Calculated properties

Co1 Ga1 Ru1 V1 (1 1 0) in F-43m, no. 216 (4.1 Å thick film) was studied in PBEsol, where its calculated band gap E_g equals 0.0 eV.
Within HSE06, Bi1 Cu3 Sn2 (10-10) in P63/mmc, no. 194 (3.6 Å thick film) is found to have a calculated band gap E_g of 0.0 eV.